DFT results

crystal, space group, theory, bandgap pressure coefficient αP [meV/GPa], calculated volumetric deformation potential of the energy gap [eV], calculated logarithmic volume derivative of the minimum direct bandgap [eV], logarithmic derivative of the magnetic moment with respect to volume, bulk modulus [GPa]
Zn₂FeCr₃O₈, #166, r2SCAN+U, -5.7, 1.11, 1.11, 0.18, 195
CaFeV(P₂O₇)₂, #1, r2SCAN+U, -11.4, 0.70, 0.63, 0.03, 61.6